DFT results

## alpha-Ge, Li on a lattice site
DFT (r2SCAN) results
remark: this charge state isn't settled
shortest Li–Ge bond length, q = -1: 2.33 Å
Δr(Li) from the lattice site, q = -1: 0.34 Å